Computed values

* initially clean α-Al2O3(1-102) slab in which 4.1 oxygen atoms per nm² have each been exchanged for 2 Br, reaction O(surface) + 2 HBr(g) → 2 Br(surface) + H2O(g), surface area of 1.22 nm² per cell: r²SCAN+rVV10 (remark: not checked against measurements; a rebuilt layer, which a real surface needn't reach) mean reaction energy (from zero up to this coverage) -1.01 eV, mean reaction energy (from 1.6 per nm² up to this coverage) -0.82 eV
* initially bare tetragonal SrTiO3(001), SrO-ended, after replacing 7.4 O per nm² by S, reaction O(surface) + 1/2 S2(g) → S(surface) + 1/2 O2(g), surface area of 1.21 nm² per cell: HSE06//r²SCAN+rVV10 (remark: not checked against measurements; a rebuilt layer, which a real surface needn't reach) mean reaction energy (from zero up to this coverage) 1.36 eV
* initially bare Si0.5Ge0.5(100)-p(2×2) with buckled dimers after adsorption of 4.9 H per nm², reaction 1/2 H2(g) → H(surface), surface area of 1.23 nm² per cell: RPBE//r²SCAN+rVV10 (remark: r2SCAN+rVV10 missed its lab check on metals; one random arrangement of the alloy) mean reaction energy (from zero up to this coverage) -0.59 eV, mean reaction energy (from 3.3 per nm² up to this coverage) -0.61 eV
* Ge(100)-(2×1) passivated with one H per dimer atom, in which 1.6 H/nm² have been swapped for F, reaction H(surface) + HF(g) → F(surface) + H2(g), surface area of 1.28 nm² per cell: RPBE//r²SCAN+rVV10 (remark: r2SCAN+rVV10 missed its lab check on metals) mean reaction energy (from zero up to this coverage) -0.29 eV, mean reaction energy (from 0.8 per nm² up to this coverage) -0.31 eV
* initially bare Cu2O(111), after adsorbing 9.7 HBr per nm², reaction HBr(g) → HBr(surface, split or whole), 1.24 nm² cell: RPBE//r²SCAN+rVV10 (remark: not checked against measurements; a rebuilt layer, which a real surface needn't reach) mean reaction energy (from zero up to this coverage) -0.99 eV, mean reaction energy (from 7.3 per nm² up to this coverage) -0.71 eV
* m-ZrO2(001) with 7.5 bridging OH nm⁻², after F substitution of 5.6 OH nm⁻², reaction OH(surface) + HF(g) → F(surface) + H2O(g), surface area of 1.07 nm² per cell: r²SCAN+rVV10 (remark: not checked against measurements) mean reaction energy (from zero up to this coverage) -0.43 eV, mean reaction energy (from 3.7 per nm² up to this coverage) -0.32 eV
* O-adsorbed Ir(111) (θ = 7.9 O/nm², initially adsorbate-free surface), reaction O(g) → O(surface), surface area of 0.76 nm² per cell: r²SCAN+rVV10 (remark: this method missed its lab check) mean reaction energy (from zero up to this coverage) -4.63 eV
* initially bare Ru(10-10), after adsorbing 17.4 H per nm², reaction H(g) → H(surface), 0.92 nm² cell: RPBE//r²SCAN+rVV10 (remark: r2SCAN+rVV10 missed its lab check; r2SCAN+rVV10's magnetism here may be an artefact) mean reaction energy (from zero up to this coverage) -2.62 eV
* initially bare rutile SnO2(110), after adsorbing 6.2 H per nm², reaction 1/2 H2(g) → H(surface), 1.29 nm² cell: r²SCAN+rVV10 (remark: not checked against measurements; a rebuilt layer, which a real surface needn't reach; electrons probably enter the slab's conduction band, so it's sensitive to the cell and method; sensitive to the slab's thickness) mean reaction energy (from zero up to this coverage) -0.67 eV, mean reaction energy (from 4.7 per nm² up to this coverage) -0.26 eV
* initially bare GaAs(110), after adsorbing 8.9 O per nm², reaction H2O(g) → O(surface) + H2(g), 1.35 nm² cell: RPA@PBEsol//r²SCAN+rVV10 (remark: r2SCAN+rVV10 missed its lab check on metals; a rebuilt layer, which a real surface needn't reach) mean reaction energy (from zero up to this coverage) -0.07 eV
* initially unpassivated silicon (111), 2×2 adatom model with rest atoms, after adsorbing 1.3 chlorine atoms per nm², reaction HCl(g) → Cl(surface) + 1/2 H2(g), surface area of 1.53 nm² per cell: HSE06//r²SCAN+rVV10 (remark: r2SCAN+rVV10 missed its lab check on metals) mean reaction energy (from zero up to this coverage) -1.65 eV
* F-adsorbed Nb(110) (θ = 19.6 F/nm², initially adsorbate-free surface), reaction F(g) → F(surface), surface area of 0.92 nm² per cell: RPBE//r²SCAN+rVV10 (remark: r2SCAN+rVV10 missed its lab check; a rebuilt layer, which a real surface needn't reach) mean reaction energy (from zero up to this coverage) -4.97 eV
* 4H-SiC(000-1) with one H per top C atom, after an uptake of 24.4 O nm⁻², reaction H2O(g) → O(surface) + H2(g), surface area of 0.98 nm² per cell: rev-vdW-DF2//r²SCAN+rVV10 (remark: r2SCAN+rVV10 missed its lab check on metals; a rebuilt layer, which a real surface needn't reach; on the hexagonally stacked one of this polytype's two terraces) mean reaction energy (from zero up to this coverage) -0.61 eV
* initially bare W(110), after adsorbing 14.2 S per nm², reaction S(g) → S(surface), 0.85 nm² cell: r²SCAN+rVV10 (remark: this method missed its lab check; a rebuilt layer, which a real surface needn't reach) mean reaction energy (from zero up to this coverage) -5.06 eV
* α-quartz SiO2(10-10) with 7.6 vicinal silanols per nm², after replacing 7.6 OH per nm² by Cl, reaction OH(surface) + HCl(g) → Cl(surface) + H2O(g), 1.31 nm² cell: r²SCAN+rVV10 (remark: not checked against measurements) mean reaction energy (from zero up to this coverage) 0.42 eV, mean reaction energy (from 5.4 per nm² up to this coverage) 0.40 eV
* Cl adsorbed on clean ZrN(100), coverage 14.3 nm⁻², reaction HCl(g) → Cl(surface) + 1/2 H2(g), surface area of 0.84 nm² per cell: rev-vdW-DF2//r²SCAN+rVV10 (remark: not checked against measurements; a rebuilt layer, which a real surface needn't reach; its electronic state is in doubt; the slab may be too thin; this coverage is unstable against its neighbours, or a lower structure was missed) mean reaction energy (from zero up to this coverage) -1.28 eV
* initially bare WO3(001) (monoclinic phase), 0.9 O/nm² exchanged, 2 Br in for every O out, reaction O(surface) + Br2(g) → 2 Br(surface) + 1/2 O2(g), surface area of 1.08 nm² per cell: RPBE//r²SCAN+rVV10 (remark: not checked against measurements) mean reaction energy (from zero up to this coverage) 1.94 eV
* I adsorbed on clean InP(110), coverage 8.2 nm⁻², reaction I(g) → I(surface), surface area of 1.47 nm² per cell: HSE06//r²SCAN+rVV10 (remark: r2SCAN+rVV10 missed its lab check on metals; a rebuilt layer, which a real surface needn't reach) mean reaction energy (from zero up to this coverage) -1.98 eV
* NH2/NH3-terminated GaN(0001) (3:1, one ligand on every top Ga) after HCl adsorption at 5.7 nm⁻², reaction HCl(g) → HCl(surface, split or whole), surface area of 1.05 nm² per cell: HSE06//r²SCAN+rVV10 (remark: not checked against measurements; a rebuilt layer, which a real surface needn't reach; the polar slab has an unscreened field) mean reaction energy (from zero up to this coverage) -1.43 eV, mean reaction energy (from 3.8 per nm² up to this coverage) -1.61 eV
* C54-TiSi2(001), restructured from the clean surface, after adsorbing 23.0 O per nm², reaction H2O(g) → O(surface) + H2(g), surface area of 1.57 nm² per cell: rev-vdW-DF2//r²SCAN+rVV10 (remark: not checked against measurements; a rebuilt layer, which a real surface needn't reach) mean reaction energy (from zero up to this coverage) -1.74 eV
* fluorinated anatase TiO2(101) slab with 5.2 terminal F nm⁻² and 5.2 bridging F nm⁻², in which 1.7 O nm⁻² have been exchanged, each for 2 F, reaction O(surface) + 2 HF(g) → 2 F(surface) + H2O(g), surface area of 1.16 nm² per cell: r²SCAN+rVV10 (remark: not checked against measurements; a rebuilt layer, which a real surface needn't reach) mean reaction energy (from zero up to this coverage) -0.74 eV, mean reaction energy (from 0.9 per nm² up to this coverage) -1.19 eV
* rearranged bare β-Si3N4(0001) after chlorine adsorption to a coverage of 4.0 nm⁻², reaction Cl(g) → Cl(surface), surface area of 1.50 nm² per cell: rev-vdW-DF2//r²SCAN+rVV10 (remark: not checked against measurements; a rebuilt layer, which a real surface needn't reach; its edge-sharing tetrahedra may be unusually reactive) mean reaction energy (from zero up to this coverage) -3.71 eV
* F-adsorbed Rh(100) (θ = 7.0 F/nm², initially adsorbate-free surface), reaction HF(g) → F(surface) + 1/2 H2(g), surface area of 1.15 nm² per cell: r²SCAN+rVV10 (remark: this method missed its lab check; its electronic state is in doubt) mean reaction energy (from zero up to this coverage) -0.29 eV
* rearranged form of fluorinated wurtzite ZnO(10-10), with F, after replacing 0.7 O per nm² by 2 F each, reaction O(surface) + F2(g) → 2 F(surface) + 1/2 O2(g), 1.34 nm² cell: HSE06//r²SCAN+rVV10 (remark: not checked against measurements) mean reaction energy (from zero up to this coverage) -3.85 eV
* Br-adsorbed Al(100) (θ = 6.3 Br/nm², initially adsorbate-free surface), reaction Br(g) → Br(surface), surface area of 1.27 nm² per cell: r²SCAN+rVV10 (remark: this method missed its lab check; a rebuilt layer, which a real surface needn't reach) mean reaction energy (from zero up to this coverage) -3.20 eV
* Cl adsorbed on clean In0.5Ga0.5As(110), coverage 1.4 nm⁻², reaction Cl(g) → Cl(surface), surface area of 1.46 nm² per cell: HSE06//r²SCAN+rVV10 (remark: r2SCAN+rVV10 missed its lab check on metals; a rebuilt layer, which a real surface needn't reach; the alloy is an ordered stand-in) mean reaction energy (from zero up to this coverage) -2.84 eV
* diamond(100)-(2×1), with one H on each dimer atom, after adsorbing 15.8 O per nm², reaction 1/2 O2(g) → O(surface), surface area of 1.01 nm² per cell: r²SCAN+rVV10 (remark: this method missed its lab check on metals) mean reaction energy (from zero up to this coverage) -1.71 eV, mean reaction energy (from 7.9 per nm² up to this coverage) -1.54 eV
* initially clean bixbyite Y2O3(111) with 3.1 O atoms per nm² each replaced by 2 Br, reaction O(surface) + 2 HBr(g) → 2 Br(surface) + H2O(g), surface area of 1.94 nm² per cell: RPA@PBEsol//r²SCAN+rVV10 (remark: not checked against measurements; a rebuilt layer, which a real surface needn't reach) mean reaction energy (from zero up to this coverage) -3.08 eV
* initially bare (110) surface of rutile GeO2 after exchanging 2.8 oxygen atoms per square nanometer for 2 chlorine atoms apiece, reaction O(surface) + Cl2(g) → 2 Cl(surface) + 1/2 O2(g), surface area of 1.07 nm² per cell: rev-vdW-DF2//r²SCAN+rVV10 (remark: not checked against measurements; sensitive to the slab's thickness) mean reaction energy (from zero up to this coverage) -0.25 eV
* F-adsorbed Au(100) (θ = 17.8 F/nm², initially adsorbate-free surface), reaction 1/2 F2(g) → F(surface), surface area of 1.34 nm² per cell: rev-vdW-DF2//r²SCAN+rVV10 (remark: r2SCAN+rVV10 missed its lab check; a rebuilt layer, which a real surface needn't reach) mean reaction energy (from zero up to this coverage) -1.63 eV, mean reaction energy (from 11.9 per nm² up to this coverage) -1.50 eV
* F-adsorbed Cu(100) (θ = 3.9 F/nm², initially adsorbate-free surface), reaction F(g) → F(surface), surface area of 1.01 nm² per cell: RPBE//r²SCAN+rVV10 (remark: r2SCAN+rVV10 missed its lab check) mean reaction energy (from zero up to this coverage) -3.63 eV
* O-adsorbed Ag(111) (θ = 6.9 O/nm², initially adsorbate-free surface), reaction 1/2 O2(g) → O(surface), surface area of 0.86 nm² per cell: RPBE//r²SCAN+rVV10 (remark: r2SCAN+rVV10 missed its lab check; a rebuilt layer, which a real surface needn't reach) mean reaction energy (from zero up to this coverage) -0.14 eV, mean reaction energy (from 4.6 per nm² up to this coverage) -0.26 eV